Simulation summary

| crystal | symmetry | system | theory | remark | highest zone-center phonon [cm-1] |
|---|---|---|---|---|---|
| W5Cr3 | Im-3m | - | DFT (r2SCAN) | without LO-TO splitting | 305 |
| Pt3W | I4/mmm | at a pressure of 5 GPa | MACE-MPA-0 (machine-learned potential) | without LO-TO splitting | 153 |